[DFT-PBE] Al3InP2AsSb (space group No. 25): bulk modulus B0 = 63 GPa
[PET-OMAD-S+D3(BJ) (machine-learned potential)] HfZrSn2S8 (space group No. 6): bulk modulus B0 = 45 GPa
[DFT (r2SCAN)] β-tin nitride (space group No. 176): bulk modulus B0 = 126 GPa; vs measured: Sn3N4 (γ, spinel, Fd-3m): bulk modulus = 149 GPa (equation of state)
[MACE-MPA-0 (machine-learned potential)] GeAs3 (space group No. 229): bulk modulus B0 = 78 GPa
[DFT-PBEsol] ordered HgTe0.5S0.5 (space group No. 115): bulk modulus B0 = 49 GPa
[DFT-PBEsol] In4AlSb5 (space group R3m): bulk modulus B0 = 44 GPa
[MACE-MPA-0 (machine-learned potential)] Ti7CrCN3 (space group No. 5): bulk modulus B0 = 162 GPa
[DFT-PBE] KNa5Au2O2 (space group No. 139): bulk modulus B0 = 34 GPa
[DFT-PBEsol] In3GaAlP5 (space group Imm2): bulk modulus B0 = 74 GPa
[PET-OMAD-S (machine-learned potential)] Ga2Al2Sb3As (space group No. 42): bulk modulus B0 = 54 GPa
[DFT-PBE] Sn3PbSeS3 (space group No. 123): bulk modulus B0 = 53 GPa
[PET-MAD-S 1.6 (machine-learned potential)] In4Ga2ScAlN8 (space group C2): bulk modulus B0 = 154 GPa
[DFT-PBE] L12 LaPb3: bulk modulus B0 = 47 GPa
[MACE-MPA-0 (machine-learned potential)] Ti3NbCN3 (space group No. 160): bulk modulus B0 = 270 GPa
[MACE-MPA-0 (machine-learned potential)] LaSc2GaO6 (space group No. 146): bulk modulus B0 = 145 GPa
[DFT (LDA)] Ca6SiGeN2 (space group No. 225): bulk modulus B0 = 67 GPa